At the DD-r2SCAN + one-dimensional multiphonon theory with HSE06 coupling level, the F–vacancy complex (F(O)–V(O)) in monoclinic HfO2 (P2_1/c) (at O sites with 3 Hf neighbors (average 2.08 Å) and 3 Hf neighbors (average 2.08 Å), spin moment 0 μB in the +3 charge state and 1 μB in the +2 charge state) (remark: the pair isn't bound at some charges; from an extrapolated curve; other routes probably dominate; such values missed their lab check badly, and real capture can be far faster) shows an electron-capture cross section of the +3 charge state at 300 K, direct multiphonon process of 2.5e-18 cm².